TaMoAu (space group Cmmm, #65) / HSE06 hybrid DFT / calculated energy band gap 0.00 eV
Ga5In3N8 (space group P3m1) / PET-OMAD-S (machine-learned potential) / bulk modulus K 155 GPa
TaPd6Sn (space group P4/mmm, #123) / DFT-LDA / average DOS within approximately ±0.2 eV of the Fermi level 0.481 states/eV per atom
Ga2AlBN4 (space group P-42m, #111) / PBEsol on HSE06 bands + spin-orbit coupling / one-third of the trace of the electron mobility tensor at 300 K 877.8 cm²/Vs / in-plane (basal) electron mobility at 300 K 849.7 cm²/Vs / electron mobility (∥ c, 300 K) 933.9 cm²/Vs / Tr(μh)/3 at T = 300 K 85.57 cm²/Vs / hole mobility within the (001) plane at 300 K 88.19 cm²/Vs / μh along c at 300 K 80.32 cm²/Vs
TaNbN2 (space group Amm2, #38) / r²SCAN+rVV10 / average DOS within approximately ±0.4 eV of the Fermi level 0.179 states/eV per atom / mixing energy relative to NbN and TaN in the P63/mmc structure -6.349 meV atom⁻¹
CuHg2InTe4 (space group I-42m, #121) / DFT (PBEsol) / mean atomic volume 32.0 A^3/atom
NaTaN2 (space group I-42d, #122) / HSE06 hybrid DFT / calculated energy band gap 3.75 eV
CaFeOS (space group P2_1, #4) / PET-OMat-S+D3(BJ) (machine-learned potential) / bulk modulus K 71 GPa
LaRu2AsP (space group I4mm, #107) / DFT (PBEsol) / bulk resistivity at room temperature 55.7 micro-ohm cm
Ca3Zn2P4 (space group C2/m, #12) / r2SCAN meta-GGA / highest Gamma-point phonon wavenumber of the calculated cell 429.3 cm^-1
TaRu5Si4 (space group P4/mmm, #123), pressure: 8 GPa / WC / calculated energy band gap 0.00 eV
NiAgSn (space group I4/mmm, #139) / r²SCAN+rVV10 / average DOS within approximately ±0.2 eV of the Fermi level 0.623 states/eV per atom
SrSiF6 (space group Fm-3m, #225) / optB88-vdW / mean atomic volume 17.6 A^3/atom
Nb3CrRu4 (space group Im-3m) / DFT (PBEsol) (remark: without LO-TO splitting) / highest Γ-point phonon frequency 242 cm^-1
Li2MgCdBiSb (space group Pmm2, #25), [001], [100] shear strain component = +1.8% / DFT (PBEsol) / energy relative to the unstrained structure 0.665 meV atom⁻¹ / shear stress σs 0.474 GPa
Mn4GaAl (space group Cmmm) / HSE06 hybrid DFT / calculated energy band gap 0.00 eV
Os2Se5 (space group C2/m, #12) / r2SCAN meta-GGA / mass density 7.757 g/cm^3 / mean nearest-neighbor separation 2.378 Å / cell parameter a 11.39 Å / lattice constant b 4.806 Å / unit-cell edge length c 7.837 Å / ∠(a, c) of the conventional cell 129.3 deg
Y3GaSe2 (space group Immm, #71), biaxially strained by +2% in the (001) plane / DFT-LDA / average DOS within approximately ±0.2 eV of the Fermi level 0.272 states/eV per atom
ScGe2SbSe4S (space group Cm, #8) / DFT (PBEsol) / mean atomic volume 23.7 A^3/atom
Ag2PtPd (space group P4/mmm, #123) / MACE-MPA-0 (machine-learned potential) / elastic stiffness c44 55.45 GPa / Poisson's ratio νH in the Hill approximation 0.348 / polycrystalline longitudinal elastic wave velocity vl 3.696 km/s / shear sound speed (polycrystalline) 1.785 km/s / θD from the mean sound velocity 234.0 K
Ca2TaO3 (space group C2/m), on the lattice of Ca2VO3 / TASK (remark: doubtful: a missing or small moment may come from starting with too little spin, or none) / calculated energy band gap 0.00 eV
Cu2ZnSiS2Te2 (space group C2, #5), biaxially strained by -0.75% in the (001) plane / DFT (PBEsol) / softest optical mode frequency at q = 0 (negative if unstable) 62.95 cm^-1
Bi2ScAlO6 (space group R3, #146), biaxially strained by +0.75% in the (0001) plane / r²SCAN+D3(BJ) / mean atomic volume 12.4 A^3/atom
InAl3P4 (space group Pmm2, #25) / DFT (PBEsol) / mean atomic volume 21.6 A^3/atom